Calculated properties

According to DFT (PBEsol), the band of the C-H stretch of CH bonded to two C and Hf (5 modes per cell) at the reacting site before the step O-Hf(C5H5)(OH)2* + H2O → O-Hf(OH)3* + CpH (earlier: HfCp(NMe2)3 binds at O-H and loses NMe2 as HNMe2, then H2O replaces the grafted group's NMe2 with OH, releasing HNMe2 (twice)) on OH-terminated α-cristobalite SiO2(101) with 4.9 single Si-OH groups per nm² (1.6 nm² cell) (remark: not checked against measurements; rough, from few k-points) has an infrared band strength per cell, summed over the two in-plane axes of 4.1 km/mol. At the rev-vdW-DF2 level, the band of the antisymmetric C-H stretch of CH3 bonded to C (4 modes per cell) at the reacting site before the step O-H* + O-SiH2(NEt2)* → (O)2SiH2* + HNEt2 (earlier: SiH2(NEt2)2 binds at O-H and loses NEt2 as HNEt2) on amorphous InGaZnO4 with 6.9 OH/nm² (1.2 nm² cell) (remark: not checked against measurements; one small patch, and a learned potential made the glass) shows a per-cell infrared absorption intensity for light polarized normal to the surface of 37 km/mol. According to DFT (PBEsol), the band of the Ge-B stretch of BH2 bonded to two Ge (the lower in wavenumber of 2 such; one mode per cell) at the reacting site after the step BH3(g) → BH2* + H* (at the two atoms of one dimer (bare Ge and bare Ge)) on (2×1) reconstruction of clean Si(001) (2.4 nm² cell) (remark: not checked against measurements; the product may have lower forms) has a per-cell infrared absorption intensity for light polarized normal to the surface of 0.0 km/mol. According to DFT (PBEsol), the band of the Si-N stretch of NH2 bonded to Si (mixed with the motion of the slab's own bonds; 4 modes per cell) at the reacting site before the step N-H* + SiMe3(NMe2) → N-SiMe2(NMe2)* + CH4 on β-Si3N4(0001) with 6.0 NH2 and 6.0 NH per nm² (1.5 nm² cell) (remark: not checked against measurements) has a per-cell infrared absorption intensity for light polarized normal to the surface of 66 km/mol. At the r2SCAN+rVV10 level, the band of the umbrella of CH3 bonded to Pt (the lower in wavenumber of 2 such; 2 modes per cell) at the reacting site after the step Pt(MeCp)Me3 → C9H15Pt* + H* (Pt(MeCp)Me3 dissociates at a C-H bond of the ring's methyl) on pristine Ru(0001) slab (1.0 nm² cell) (remark: not checked against measurements; the product may have lower forms) shows a per-cell infrared absorption intensity for light polarized normal to the surface of 0.0 km/mol. At the DFT (PBEsol) level, the band of the up-and-down vibration of H bonded to three Mo (mixed with the in-plane vibration of H bonded to three Mo; one mode per cell) at the reacting site before the step NMe2* + H* → HNMe2 (earlier: HNMe2 dissociates at a bond to H) on pristine Mo(110) slab (1.1 nm² cell) (remark: not checked against measurements) shows a per-cell infrared absorption intensity for light polarized normal to the surface of 0.6 km/mol.